DFT results

crystal  symmetry  case  theory  D(E) averaged from about 0.4 eV below to about 0.4 eV above EF [states/eV per atom]
TaNbMo2Ni12  No. 25  -2.25% biaxial strain in (001), no Poisson relaxation  PBEsol  0.639